1. wurtzite AlN (P63mc), vacancy of Al next to a vacancy of N, net spin 0 μB at charge 0 and 1 μB at charge -1: HISS + one-dimensional multiphonon theory with HSE06 coupling (remark: a lower electronic state was found; depends on where the coupling is taken; such values missed their lab check badly, and real capture can be far faster) electron capture cross-section σ_n at 300 K via direct multiphonon emission, defect charge q = 0 before capture 5.8e-23 cm²
2. 4H-carborundum, hydrogen–germanium complex (H_i–Ge_Si), at the k site of Si, total magnetic moment 1 μ_B for q = 0 and 0 μ_B for q = -1: HSE06 + one-dimensional multiphonon theory (remark: one charge is never the lowest (negative U); the pair isn't bound at some charges; such values missed their lab check badly, and real capture can be far faster) electron capture cross-section σ_n at 300 K via direct multiphonon emission, defect charge q = 0 before capture 5.9e-19 cm², electron capture cross-section σ_n at 150 K via direct multiphonon emission, defect charge q = 0 before capture 4.4e-19 cm², electron capture cross-section σ_n at 450 K via direct multiphonon emission, defect charge q = 0 before capture 1.3e-18 cm², electron capture coefficient C_n at 300 K by direct multiphonon capture, initial charge state 0 1.2e-11 cm³/s, thermal activation energy of σ_n near 300 K, electron capture at q = 0 0.03 eV
3. rhombohedral lanthanum aluminium oxide (R-3c, No. 167), aluminum-site vacancy (VAl), total magnetization (μB): 1 for q = 0, 0 for q = -1: HISS + one-dimensional multiphonon theory with HSE06 coupling (remark: the same atoms are lower as another defect; one charge is never the lowest (negative U); near or past the s-wave limit, so it only shows fast capture; such values missed their lab check badly, and real capture can be far faster) σ_p(T = 300 K) for direct multiphonon capture of a hole at a defect of charge -1 8.2e-14 cm²
4. beta-gallium sesquioxide (C2/m, No. 12), vacancy–nitrogen complex (VGa–NO), with the Ga site 4-coordinated by O (⟨d⟩ = 1.84 Å) and the O site 3-coordinated by Ga (⟨d⟩ = 1.87 Å), net spin moment 1 μ_B at q = -1, 0 μ_B at q = -2, q = -1 metastable: DD-r²SCAN + one-dimensional multiphonon theory with HSE06 coupling (remark: one charge is never the lowest (negative U); the host also self-traps holes; from an extrapolated curve; depends on where the coupling is taken; such values missed their lab check badly, and real capture can be far faster) σ_p(T = 300 K) for direct multiphonon capture of a hole at a defect of charge -2 3.2e-17 cm²
5. InGaZnO4 (indium gallium zinc oxide) (P2/m, No. 10), vacancy–aluminum complex (VIn–AlZn), with an ordered cation distribution, In sublattice site surrounded by 6 O at 2.19 Å on average, net spin moment 1 μB when the charge is -1 and 0 μB when it is -2: HISS + one-dimensional multiphonon theory with HSE06 coupling (remark: such values missed their lab check badly, and real capture can be far faster) electron capture cross-section σ_n at 300 K via direct multiphonon emission, defect charge q = -1 before capture 1.2e-18 cm²
6. HfO2 (Pca21), interstitial O, net spin 0 μB at charge +2 and 1 μB at charge +1, in a metastable form at charge +2: HSE06 + one-dimensional multiphonon theory (remark: one charge is never the lowest (negative U); one vibration describes it poorly; such values missed their lab check badly, and real capture can be far faster) σ_p(T = 300 K) for direct multiphonon capture of a hole at a defect of charge +1 1.1e-24 cm², σ_p(T = 450 K) for direct multiphonon capture of a hole at a defect of charge +1 8e-22 cm², direct multiphonon hole capture coefficient at 300 K for the defect in charge state +1 6.9e-18 cm³/s
7. zinc blende gallium(III) antimonide (F-43m, No. 216), gallium-site nickel (NiGa), total magnetization (μB): 2 for q = -1, 1 for q = -2: HSE06 + one-dimensional multiphonon theory (remark: from an extrapolated curve; other routes probably dominate; such values missed their lab check badly, and real capture can be far faster) σ_p(T = 300 K) for direct multiphonon capture of a hole at a defect of charge -2 3.1e-20 cm², σ_p(T = 150 K) for direct multiphonon capture of a hole at a defect of charge -2 3.5e-24 cm², σ_p(T = 450 K) for direct multiphonon capture of a hole at a defect of charge -2 2.6e-18 cm², direct multiphonon hole capture coefficient at 300 K for the defect in charge state -2 5.4e-13 cm³/s, activation energy of the hole capture cross section near 300 K for charge state -2 0.31 eV
8. HfZrO4 (hafnium zirconate) (Pc, No. 7), hydrogen–magnesium complex (H_i–Mg_Hf), overall spin moment 1 μB when the defect charge is +2, 0 μB when it is +1, metastable arrangement when it is +1: r²SCAN + one-dimensional multiphonon theory with HSE06 coupling (remark: one charge would lose its carrier to a band; the host also self-traps holes; from an extrapolated curve; such values missed their lab check badly, and real capture can be far faster) σ_p(T = 300 K) for direct multiphonon capture of a hole at a defect of charge +1 7.6e-22 cm²
9. beta-trisilicon tetranitride (P63/m, No. 176), magnesium–hafnium complex (MgSi–HfSi), total magnetization (μB): 0 for q = 0, 1 for q = -1: r²SCAN + one-dimensional multiphonon theory with HSE06 coupling (remark: one vibration describes it poorly; from an extrapolated curve; other routes probably dominate; such values missed their lab check badly, and real capture can be far faster) σ_p(T = 300 K) for direct multiphonon capture of a hole at a defect of charge -1 2.1e-21 cm²
10. cubic Y2O3 (Ia-3), Al on Y's site, on the Y site with 6 O neighbours at a mean 2.28 Å, net spin 2 μB at charge +2 and 1 μB at charge +1: HSE06 + one-dimensional multiphonon theory (remark: the carrier changes its orbital on the way; the host also self-traps holes; from an extrapolated curve; such values missed their lab check badly, and real capture can be far faster) σ_p(T = 300 K) for direct multiphonon capture of a hole at a defect of charge +1 7.3e-20 cm², σ_p(T = 150 K) for direct multiphonon capture of a hole at a defect of charge +1 3.6e-21 cm², σ_p(T = 450 K) for direct multiphonon capture of a hole at a defect of charge +1 3.1e-19 cm², direct multiphonon hole capture coefficient at 300 K for the defect in charge state +1 5e-13 cm³/s, activation energy of the hole capture cross section near 300 K for charge state +1 0.10 eV
11. zinc-blende SiGe (F-43m), Ag on Si's site, an ordered alloy, net spin 2 μB at charge -1 and 1 μB at charge -2: HSE06 + one-dimensional multiphonon theory (remark: the spin is unsure; from an extrapolated curve; such values missed their lab check badly, and real capture can be far faster) electron capture cross-section σ_n at 300 K via direct multiphonon emission, defect charge q = -1 before capture 2.5e-18 cm², electron capture cross-section σ_n at 150 K via direct multiphonon emission, defect charge q = -1 before capture 5.8e-19 cm², electron capture cross-section σ_n at 450 K via direct multiphonon emission, defect charge q = -1 before capture 4.3e-18 cm², electron capture coefficient C_n at 300 K by direct multiphonon capture, initial charge state -1 5.1e-11 cm³/s, thermal activation energy of σ_n near 300 K, electron capture at q = -1 0.04 eV
12. zinc blende indium monophosphide, indium-site sodium (NaIn), total magnetization (μB): 1 for q = -1, 0 for q = -2: HSE06 + one-dimensional multiphonon theory (remark: from an extrapolated curve; such values missed their lab check badly, and real capture can be far faster) electron capture cross-section σ_n at 300 K via direct multiphonon emission, defect charge q = -1 before capture 1.4e-19 cm², electron capture cross-section σ_n at 150 K via direct multiphonon emission, defect charge q = -1 before capture 1.2e-21 cm², electron capture cross-section σ_n at 450 K via direct multiphonon emission, defect charge q = -1 before capture 1.4e-18 cm², electron capture coefficient C_n at 300 K by direct multiphonon capture, initial charge state -1 5.9e-12 cm³/s, thermal activation energy of σ_n near 300 K, electron capture at q = -1 0.16 eV
13. cubic boron nitride, nitrogen antisite on the boron site (NB), total magnetization (μB): 0 for q = 0, 1 for q = -1: DD-r²SCAN + one-dimensional multiphonon theory with HSE06 coupling (remark: a lower electronic state was found; from an extrapolated curve; such values missed their lab check badly, and real capture can be far faster) electron capture cross-section σ_n at 300 K via direct multiphonon emission, defect charge q = 0 before capture 2e-16 cm²
14. low quartz (silicon(IV) oxide), zirconium–zirconium complex (ZrSi–ZrSi), overall spin moment 0 μB when the defect charge is 0, 1 μB when it is -1, metastable arrangement when it is -1: HSE06 + one-dimensional multiphonon theory (remark: the same atoms are lower as another defect; the pair isn't bound at some charges; one vibration describes it poorly; such values missed their lab check badly, and real capture can be far faster) electron capture cross-section σ_n at 300 K via direct multiphonon emission, defect charge q = 0 before capture 7.6e-18 cm², electron capture cross-section σ_n at 150 K via direct multiphonon emission, defect charge q = 0 before capture 5.2e-20 cm², electron capture cross-section σ_n at 450 K via direct multiphonon emission, defect charge q = 0 before capture 5.1e-17 cm², electron capture coefficient C_n at 300 K by direct multiphonon capture, initial charge state 0 1.3e-10 cm³/s, thermal activation energy of σ_n near 300 K, electron capture at q = 0 0.14 eV
15. cassiterite (tin(IV) oxide), tin-site magnesium (MgSn), total magnetization (μB): 2 for q = 0, 1 for q = -1: DD-r²SCAN + one-dimensional multiphonon theory with HSE06 coupling (remark: the carrier changes its orbital on the way; from an extrapolated curve; near or past the s-wave limit, so it only shows fast capture; such values missed their lab check badly, and real capture can be far faster) σ_p(T = 300 K) for direct multiphonon capture of a hole at a defect of charge -1 2.6e-13 cm²
16. bixbyite diindium trioxide (Ia-3, No. 206), indium-site rhenium (ReIn), 6-fold O-coordinated In site, mean distance 2.18 Å, total magnetic moment 2 μB for q = +2 and 3 μB for q = +1, metastable configuration for q = +2: DD-r²SCAN + one-dimensional multiphonon theory with HSE06 coupling (remark: the host also self-traps holes; from an extrapolated curve; the repulsion is overstated; depends on where the coupling is taken; such values missed their lab check badly, and real capture can be far faster) σ_p(T = 300 K) for direct multiphonon capture of a hole at a defect of charge +1 1.9e-24 cm²
17. antiferrodistortive strontium titanium trioxide, titanium-site magnesium (MgTi), total magnetization (μB): 1 for q = -1, 0 for q = -2: HSE06 + one-dimensional multiphonon theory (remark: one charge is never the lowest (negative U); depends on the cell's size; may include a distortion of the host itself; from an extrapolated curve; other routes probably dominate; such values missed their lab check badly, and real capture can be far faster) σ_p(T = 300 K) for direct multiphonon capture of a hole at a defect of charge -2 2.2e-18 cm², σ_p(T = 150 K) for direct multiphonon capture of a hole at a defect of charge -2 3.4e-19 cm², σ_p(T = 450 K) for direct multiphonon capture of a hole at a defect of charge -2 5.9e-18 cm², direct multiphonon hole capture coefficient at 300 K for the defect in charge state -2 1.4e-11 cm³/s, activation energy of the hole capture cross section near 300 K for charge state -2 0.07 eV
18. rutile titanium(IV) oxide, titanium-site gallium (GaTi), total magnetization (μB): 1 for q = 0, 0 for q = -1: HISS + one-dimensional multiphonon theory with HSE06 coupling (remark: depends on the cell's size; the host also self-traps holes; from an extrapolated curve; other routes probably dominate; such values missed their lab check badly, and real capture can be far faster) σ_p(T = 300 K) for direct multiphonon capture of a hole at a defect of charge -1 6.1e-15 cm²
19. elemental silicon-I, carbon–zinc complex (C_i–Zn_Si), overall spin moment 0 μB when the defect charge is 0, 1 μB when it is -1, metastable arrangement when it is 0: DD-r²SCAN + one-dimensional multiphonon theory with HSE06 coupling (remark: the same atoms are lower as another defect; other routes probably dominate; such values missed their lab check badly, and real capture can be far faster) electron capture cross-section σ_n at 300 K via direct multiphonon emission, defect charge q = 0 before capture 2.8e-24 cm²
20. C (Fd-3m), Ir on C's site, net spin 1 μB at charge 0 and 0 μB at charge -1: r²SCAN + one-dimensional multiphonon theory with HSE06 coupling (remark: from an extrapolated curve; such values missed their lab check badly, and real capture can be far faster) electron capture cross-section σ_n at 300 K via direct multiphonon emission, defect charge q = 0 before capture 3.8e-16 cm²
21. corundum (aluminum(III) oxide), vacancy–gallium complex (VO–GaAl), overall spin moment 0 μB when the defect charge is +2, 1 μB when it is +1, metastable arrangement when it is +1: r²SCAN + one-dimensional multiphonon theory with HSE06 coupling (remark: one charge is never the lowest (negative U); such values missed their lab check badly, and real capture can be far faster) σ_p(T = 300 K) for direct multiphonon capture of a hole at a defect of charge +1 2.3e-21 cm²
22. hexagonal gallium mononitride, vacancy–oxygen complex (VGa–ON), total magnetization (μB): 2 for q = 0, 1 for q = -1: r²SCAN + one-dimensional multiphonon theory with HSE06 coupling (remark: the spin is unsure; other routes probably dominate; such values missed their lab check badly, and real capture can be far faster) σ_p(T = 300 K) for direct multiphonon capture of a hole at a defect of charge -1 2.5e-16 cm²
23. zincite (zinc monoxide), vacancy–fluorine complex (VZn–FO), total magnetization (μB): 2 for q = +1, 1 for q = 0: HISS + one-dimensional multiphonon theory with HSE06 coupling (remark: from an extrapolated curve; other routes probably dominate; such values missed their lab check badly, and real capture can be far faster) electron capture cross-section σ_n at 300 K via direct multiphonon emission, defect charge q = +1 before capture 1.6e-20 cm²
24. cubic aluminium arsenide, interstitial hydrogen atom (H_i), total magnetization (μB): 1 for q = 0, 0 for q = -1: HISS + one-dimensional multiphonon theory with HSE06 coupling (remark: one charge is never the lowest (negative U); from an extrapolated curve; such values missed their lab check badly, and real capture can be far faster) electron capture cross-section σ_n at 300 K via direct multiphonon emission, defect charge q = 0 before capture 4e-16 cm²
25. zinc-blende GaP (F-43m), Ir on Ga's site, net spin 3 μB at charge -1 and 2 μB at charge -2: DD-r²SCAN + one-dimensional multiphonon theory with HSE06 coupling (remark: the spin is unsure; from an extrapolated curve; such values missed their lab check badly, and real capture can be far faster) electron capture cross-section σ_n at 300 K via direct multiphonon emission, defect charge q = -1 before capture 9.2e-18 cm²
26. CuAu-I ordered InGaAs2, gallium-site palladium (PdGa), total magnetization (μB): 1 for q = 0, 0 for q = -1: DD-r²SCAN + one-dimensional multiphonon theory with HSE06 coupling (remark: other routes probably dominate; such values missed their lab check badly, and real capture can be far faster) electron capture cross-section σ_n at 300 K via direct multiphonon emission, defect charge q = 0 before capture 1.2e-20 cm²
27. zircon-type ZrSiO4, zirconium-site vacancy (VZr), total magnetization (μB): 1 for q = -1, 0 for q = -2: r²SCAN + one-dimensional multiphonon theory with HSE06 coupling (remark: one charge is never the lowest (negative U); from an extrapolated curve; near or past the s-wave limit, so it only shows fast capture; such values missed their lab check badly, and real capture can be far faster) σ_p(T = 300 K) for direct multiphonon capture of a hole at a defect of charge -2 2e-12 cm²
28. sinoite (disilicon dinitride oxide), silicon-site phosphorus (PSi), total magnetization (μB): 1 for q = 0, 0 for q = -1: DD-r²SCAN + one-dimensional multiphonon theory with HSE06 coupling (remark: one charge is never the lowest (negative U); it has rearranged away from the named sites; one vibration describes it poorly; such values missed their lab check badly, and real capture can be far faster) electron capture cross-section σ_n at 300 K via direct multiphonon emission, defect charge q = 0 before capture 1.8e-15 cm²
29. cubic cadmium(II) telluride, cadmium-site ruthenium (RuCd), total magnetization (μB): 4 for q = 0, 3 for q = -1: HISS + one-dimensional multiphonon theory with HSE06 coupling (remark: depends on where the coupling is taken; such values missed their lab check badly, and real capture can be far faster) electron capture cross-section σ_n at 300 K via direct multiphonon emission, defect charge q = 0 before capture 3.7e-22 cm²
30. ZB gallium monoarsenide, interstitial rhodium atom (Rh_i), total magnetization (μB): 2 for q = +1, 1 for q = 0: HSE06 + one-dimensional multiphonon theory (remark: from an extrapolated curve; other routes probably dominate; such values missed their lab check badly, and real capture can be far faster) σ_p(T = 300 K) for direct multiphonon capture of a hole at a defect of charge 0 2.6e-19 cm², σ_p(T = 150 K) for direct multiphonon capture of a hole at a defect of charge 0 4.9e-22 cm², σ_p(T = 450 K) for direct multiphonon capture of a hole at a defect of charge 0 6.3e-18 cm², direct multiphonon hole capture coefficient at 300 K for the defect in charge state 0 4e-12 cm³/s, activation energy of the hole capture cross section near 300 K for charge state 0 0.22 eV
31. rutile germanium(IV) oxide, germanium-site arsenic (AsGe), total magnetization (μB): 1 for q = 0, 0 for q = -1: r²SCAN + one-dimensional multiphonon theory with HSE06 coupling (remark: one charge is never the lowest (negative U); one charge would lose its carrier to a band; such values missed their lab check badly, and real capture can be far faster) electron capture cross-section σ_n at 300 K via direct multiphonon emission, defect charge q = 0 before capture 1.9e-17 cm²
32. monoclinic zirconium(IV) oxide (P21/c, No. 14), oxygen-site carbon (CO), 3-fold Zr-coordinated O site, mean distance 2.09 Å, total magnetic moment 2 μB for q = +2 and 1 μB for q = +1, metastable configuration for q = +2: HISS + one-dimensional multiphonon theory with HSE06 coupling (remark: one charge is never the lowest (negative U); other routes probably dominate; such values missed their lab check badly, and real capture can be far faster) electron capture cross-section σ_n at 300 K via direct multiphonon emission, defect charge q = +2 before capture 7.1e-21 cm²